WC gives BaCdSn2Te4 in P2/m (remark: doubtful: it includes the strain energy of another functional's geometry) a formation energy from the elements of -0.56 eV/atom. SevenNet-l3i5 (machine-learned potential) gives LiAgF2 in R-3m a formation energy from the elements of -1.99 eV/atom. PET-MAD-S 1.6 (machine-learned potential) gives BaSrAuP in F-43m a formation energy from the elements of -1.04 eV/atom. DFT-LDA gives CsNbO3 in R3m a formation energy from the elements of -2.73 eV/atom. rev-vdW-DF2 gives ZrNbSi2As2 in P4mm a formation energy from the elements of -0.68 eV/atom. r2SCAN meta-GGA predicts that BaCdOTe in P63mc has a formation energy from the elements of -1.76 eV/atom. DFT-LDA gives Cu2CdSnS2Te2 in C2 (remark: doubtful: it includes the strain energy of another functional's geometry) a formation energy from the elements of -0.31 eV/atom. LAK predicts that BaCuAlSi2 in I-4m2 (remark: doubtful: it includes the strain energy of another functional's geometry) has a formation energy from the elements of -0.24 eV/atom. r2SCAN meta-GGA predicts that Au2CuAl in P4/mmm has a formation energy from the elements of -0.24 eV/atom. r2SCAN+rVV10 gives Mg6In2O in P4/mmm a formation energy from the elements of -0.65 eV/atom. r2SCAN+D3(BJ) predicts that CsNaOsO4 in I-4 has a formation energy from the elements of -1.45 eV/atom. HSE06 hybrid DFT gives Pb2HfOS3 in Immm a formation energy from the elements of -1.33 eV/atom. PET-OMat-S (machine-learned potential) gives BaAu2P2 in P21/m a formation energy from the elements of -0.50 eV/atom. TM gives Ta6GeSi2 in P-62m a formation energy from the elements of -0.44 eV/atom. DFT-LDA gives AlB3N4 in P-43m a formation energy from the elements of -1.29 eV/atom. HSE06 hybrid DFT predicts that Sn2BiSbS5 in R3m (remark: doubtful: it includes the strain energy of another functional's geometry) has a formation energy from the elements of -0.27 eV/atom. DFT (PBEsol) predicts that VMoN2 in P-3m1 (remark: doubtful: two programs disagree under PBEsol) has a formation energy from the elements of -0.95 eV/atom. DFT (PBEsol) gives Cd5MgS4Te2 in P3m1 a formation energy from the elements of -0.64 eV/atom. PET-OMAD-S (machine-learned potential) predicts that MgSnBi2 in I-42d has a formation energy from the elements of 0.03 eV/atom. r2SCAN+SOC gives TaV3Si2C2 in P3m1 a formation energy from the elements of -0.59 eV/atom. r2SCAN meta-GGA gives LaTi2In3 in P4/mmm a formation energy from the elements of -0.29 eV/atom. PBEsol+SOC predicts that Th3P4 (thorium(IV) phosphide) in R-3m (remark: doubtful: it includes the strain energy of another functional's geometry) has a formation energy from the elements of -1.13 eV/atom. Experimentally, Th3P4 (I-43d) has a formation enthalpy of -1195.1 kJ/mol, or -1.7695 eV/atom (298 K, relative to white phosphorus). MS0 predicts that BaAuSi2P3 in P21/m has a formation energy from the elements of -0.52 eV/atom. r2SCAN meta-GGA gives CaH4O2Br2 in C2/m a formation energy from the elements of -1.53 eV/atom. HSE06 hybrid DFT gives ScInSnAl in Pmmm a formation energy from the elements of -0.32 eV/atom. DFT-LDA predicts that InBiS2 in C2/m (remark: doubtful: it includes the strain energy of another functional's geometry) has a formation energy from the elements of -0.50 eV/atom. HSE06 hybrid DFT predicts that CoPt7 in Fm-3m (remark: doubtful) has a formation energy from the elements of -0.25 eV/atom. DFT (PBEsol) predicts that Ca3La3Rh3Pd2Pt in C2 (remark: doubtful: it relaxed to a cell whose proportions differ from the given one's by over 8%) has a formation energy from the elements of -0.66 eV/atom. PBEsol+D3 predicts that tetragonal BiOI in P4/nmm has a formation energy from the elements of -1.38 eV/atom. DFT (PBEsol) predicts that Ti4Cu in I4/m has a formation energy from the elements of 0.00 eV/atom. optB88-vdW gives LaPdAs2 in R-3m (remark: doubtful: it includes the strain energy of another functional's geometry) a formation energy from the elements of -0.74 eV/atom. DFT-LDA predicts that IrCu2 in P-62m (remark: doubtful: it includes the strain energy of another functional's geometry) has a formation energy from the elements of 0.27 eV/atom.